Simulation summary

a single Ta adatom on bare InP(110) by r²SCAN+rVV10 (remark: this method missed its lab check on metal adatoms; a lower site may have been missed; one such structure, met by chance) -> E_ads (free-atom reference) after it has entered or rearranged the surface -5.697 eV